r2SCAN gives Sb migration by the vacancy mechanism in TiSi2 in Cmcm (on Si's site, paired with a vacancy of Si, axes a < c < b) a Bader charge on Sb in the most stable configuration of -0.88 e, a Sb magnetic moment in the lowest-energy configuration of 0 μ_B, a defect-induced volume change upon relaxation, lowest-energy state of 6.4 Å^3, a d$_{min}$(Sb-Si) in the lowest-energy configuration of 2.56 angstrom and a d$_{min}$(Sb-Ti) in the lowest-energy configuration of 2.63 angstrom. r2SCAN gives $\mathrm{Sb_{Zr}}$ in ZrN in Fm$\bar{3}$m a net Bader charge of antimony of 1.61 e, a Sb magnetic moment of 0 μ_B and a shortest Sb-N interatomic distance of 2.32 angstrom. r2SCAN predicts that Sb on Ta's site in amorphous Ta40W35Si25 (mean over sites) (remark: a learned potential made the glass) has a Q$_{B}$(Sb) of -0.46 e, a volume of the Bader basin of Sb of 20.3 Å^3, an atomic magnetic moment of Sb of 0 μ_B and a d$_{min}$(Sb–X), X = any neighbouring atom of 2.69 angstrom. r2SCAN on r2SCAN+rVV10 geometries predicts that a Sb atom (in ClSb; bonded to Cl, and to 2 O of the surface) of the adsorbed product of the step O-H* + O-SbCl2* → (O)2SbCl* + HCl (earlier: SbCl3 binds at O-H and loses Cl as HCl) on amorphous SiO$_{2}$ surface at a coverage of 4.1 OH per nm² (surface coverage 0.69 nm⁻²) (remark: one small patch, and a learned potential made the glass; the surface is metastable, as it has a lower form; the product may have lower forms) has a Bader effective charge of antimony in the ground state of 1.90 e. r2SCAN gives an extra Sb atom in amorphous La2O3 (charge +1, mean over cells' lowest sites) (remark: a learned potential made the glass) a Q$_{B}$(Sb) of 0.60 e and a net spin moment of 0.0 μ_B. r2SCAN gives a $\mathrm{Ga_{Sb}}$-$\mathrm{H_{i}}$ pair in GaSb (charge -1, atom: Sb with 4 Ga at 2.64 to 2.68 Å, 4.0 Å from the defect) a ground-state partial charge on antimony from Bader analysis of -0.33 e and a change in Sb Bader charge relative to the perfect crystal of -0.02 e.